r2SCAN gives Ti3Mg5 (space group Pmmm) (on the lattice of Ti3In5) a lowest optical phonon at the zone centre (negative if imaginary) of 147.8 cm⁻¹.
r2SCAN gives MgCdZn5O7 (space group R3m) a lowest optical phonon at the zone centre (negative if imaginary) of 30.72 cm⁻¹.
PBEsol gives Li2SrCaAs2 (space group P-3m1) a lowest optical phonon at the zone centre (negative if imaginary) of 82.09 cm⁻¹.
PBEsol gives HfAg2 (space group No. 129) a lowest optical phonon at the zone centre (negative if imaginary) of 67.38 cm⁻¹.
HSE06 gives Ca5Se4Te (space group No. 71) a lowest optical phonon at the zone centre (negative if imaginary) of 68.80 cm⁻¹.
HSE06 gives Ca3AuN (space group Pm-3m) (+2.4% uniaxial strain along [001], other dimensions held) a lowest optical phonon at the zone centre (negative if imaginary) of 62.80 cm⁻¹.
PBEsol gives K2Pb2S3 (space group No. 12) a lowest optical phonon at the zone centre (negative if imaginary) of 40.07 cm⁻¹, a mean electronic relative permittivity of 6.292 and a long-wavelength refractive index (mean over directions) of 2.508.
r2SCAN predicts that ScTiV2P2 (space group No. 107) has a lowest optical phonon at the zone centre (negative if imaginary) of 190.9 cm⁻¹.
rVV10 predicts that TiSn2Se6 (space group P-31m) (on the lattice of TiSn2S6) has a lowest optical phonon at the zone centre (negative if imaginary) of -48.60 cm⁻¹.
r2SCAN predicts that Li2Ta2SeS3 (space group P3m1) (+0.75% uniaxial strain along [1-100]) has a lowest optical phonon at the zone centre (negative if imaginary) of 44.02 cm⁻¹, a mean electronic relative permittivity of 11.22 and a long-wavelength refractive index (mean over directions) of 3.350.
r2SCAN predicts that Nb2Fe (space group I4/mcm) has a lowest optical phonon at the zone centre (negative if imaginary) of 93.22 cm⁻¹.
HSEsol gives Sr2NbO4 (space group No. 139) a lowest optical phonon at the zone centre (negative if imaginary) of 93.73 cm⁻¹.
r2SCAN predicts that NaRuF6 (space group No. 148) has a lowest optical phonon at the zone centre (negative if imaginary) of 82.32 cm⁻¹.
HISS predicts that Y2C3N6 (space group No. 12) (under biaxial strain of -4.5% in the (001) plane, other dimensions fixed) has a lowest optical phonon at the zone centre (negative if imaginary) of 122.2 cm⁻¹.
rVV10 gives Sn3ZnO4 (space group No. 38) (-2% (001) biaxial strain) a lowest optical phonon at the zone centre (negative if imaginary) of 68.06 cm⁻¹.
PBEsol gives LiSnAs (space group P63mc) a lowest optical phonon at the zone centre (negative if imaginary) of 48.08 cm⁻¹.
LDA predicts that BiSbSSe2 (space group No. 156) has a lowest optical phonon at the zone centre (negative if imaginary) of 50.32 cm⁻¹.
r2SCAN gives NbAgCu4 (space group No. 216) (constrained to the NbRuCu4 lattice) a lowest optical phonon at the zone centre (negative if imaginary) of 113.0 cm⁻¹.
PBEsol gives CsAgCl2 (space group P4/nmm) a lowest optical phonon at the zone centre (negative if imaginary) of 30.56 cm⁻¹.
r2SCAN predicts that RbBeCl3 (space group No. 36) (under uniaxial strain of +0.8% in the [001] direction) has a lowest optical phonon at the zone centre (negative if imaginary) of 42.56 cm⁻¹, a mean electronic relative permittivity of 2.435 and a long-wavelength refractive index (mean over directions) of 1.560.
PBEsol predicts that ZnSiN2 (space group I-42d) has a lowest optical phonon at the zone centre (negative if imaginary) of 178.8 cm⁻¹, a mean lattice thermal conductivity at 300 K of 51.30 W/(m K), a lattice thermal conductivity across the c axis at 300 K of 50.22 W/(m K), a lattice thermal conductivity along the c axis at 300 K of 53.48 W/(m K) and a mean lattice thermal conductivity at 300 K with a single isotope of each element of 53.91 W/(m K).
r2SCAN predicts that Sn2Pb3Si3 (space group No. 35) has a lowest optical phonon at the zone centre (negative if imaginary) of 16.03 cm⁻¹.
PET-OMat-S+D3(BJ) (machine-learned potential) gives KAg2PSe4 (space group No. 121) (constrained to the KAg2PS4 lattice) a lowest optical phonon at the zone centre (negative if imaginary) of -39.67 cm⁻¹.
rev-vdW-DF2 gives CaAl2Ge2 (space group P-3m1) a lowest optical phonon at the zone centre (negative if imaginary) of 82.08 cm⁻¹.
PBEsol predicts that SiO2 (silica) (space group No. 20) has a lowest optical phonon at the zone centre (negative if imaginary) of 41.01 cm⁻¹, a mean electronic relative permittivity of 2.228 and a long-wavelength refractive index (mean over directions) of 1.493. As measured, SiO2 (amorphous) has an electronic permittivity of 2.13 (293 K, square of refractive index). As measured, SiO2 (quartz, P3121) has a refractive index of 1.544 (optical frequencies).
r2SCAN+D3(BJ) predicts that BeZn3Se4 (space group No. 115) has a lowest optical phonon at the zone centre (negative if imaginary) of 63.18 cm⁻¹, a mean electronic relative permittivity of 6.173, a long-wavelength refractive index (mean over directions) of 2.485 and a birefringence (extraordinary less ordinary index) of 0.012.
PBEsol gives RuRh4Ga5 (space group No. 123) (constrained to the RuRh4Al5 lattice) a lowest optical phonon at the zone centre (negative if imaginary) of 58.92 cm⁻¹.
r2SCAN gives BaBiO2Cl (space group No. 63) a lowest optical phonon at the zone centre (negative if imaginary) of 78.28 cm⁻¹, a mean lattice thermal conductivity at 300 K of 3.609 W/(m K) and a mean lattice thermal conductivity at 300 K with a single isotope of each element of 3.621 W/(m K).
rVV10 predicts that Hf2PtSe6 (space group P-3m1) has a lowest optical phonon at the zone centre (negative if imaginary) of 19.46 cm⁻¹.
PET-MAD-S 1.6 (machine-learned potential) predicts that SnGeC6 (space group P3m1) has a lowest optical phonon at the zone centre (negative if imaginary) of 104.3 cm⁻¹.
MACE-MPA-0 (machine-learned potential) gives CaSc2TiO6 (space group No. 146) a lowest optical phonon at the zone centre (negative if imaginary) of 158.6 cm⁻¹.
PBEsol gives NiPdZn2As2 (space group No. 115) (under uniaxial strain of +1.5% in the [100] direction) a lowest optical phonon at the zone centre (negative if imaginary) of 66.12 cm⁻¹.